Computed values

Formula & Space group & Case & Functional & Remark & Result \\
\hline
VNbO$_{4}$ (vanadium niobium oxide) & I4$_{1}$md & (110) face, film 4.7 angstroms in thickness & PBE+U & - & electron affinity 4.70 eV \\
PtPdSi$_{2}$ (platinum palladium silicide) & Pmn2$_{1}$ & (010) face, film 16.7 angstroms in thickness & RPBE & - & WF 4.77 eV \\
HfPdSi (hafnium palladium silicide) & Pnma & (010) face, film 7.7 angstroms in thickness & revPBE & - & WF 4.24 eV \\
CdMgZn$_{2}$S$_{2}$Se$_{2}$ & P2 & - & r2SCAN meta-GGA & doubtful: it includes the strain energy of another functional's geometry & E$_{f}$ -1.03 eV/atom \\